Calculated properties

[scalar-relativistic r²SCAN] K (free atom, neutral), lowest-energy spin-unrestricted solution found: net number of unpaired spins = 1, highest occupied orbital energy = -2.59 eV
[scalar-relativistic r²SCAN] isolated system of one neutral cadmium atom and one neutral xenon atom, lowest electronic state found, unrestricted calculation (remark: spin-contaminated, so the true ground state's may differ): net number of unpaired spins (0.6 Å apart) = 2
[scalar-relativistic LDA] isolated system of one neutral titanium atom and one neutral iodine atom, lowest electronic state found, unrestricted calculation (remark: unlike r2SCAN's): net number of unpaired spins (1 Å apart) = 1, net number of unpaired spins (1.3 Å apart) = 3, net number of unpaired spins (1.5 Å apart) = 1, net number of unpaired spins (2 Å apart) = 1
[scalar-relativistic r²SCAN] isolated system of one neutral chlorine atom and one neutral rhodium atom, lowest electronic state found, unrestricted calculation: net number of unpaired spins (2 Å apart) = 2